Calculated properties

Formula & Symmetry & Theory & Remark & Energy relative to the composition-weighted average of CdHgZn2Te4 and CdHgZn2Se4 in their Cm forms [meV/atom] \\
\hline
CdHgZn2Te3Se & Cm & r2SCAN+D4 & doubtful: it includes the strain energy of another functional's geometry & 9.213 \\
CdHgZn2TeSe3 & Cm & LDA & doubtful: it includes the strain energy of another functional's geometry & 2.964 \\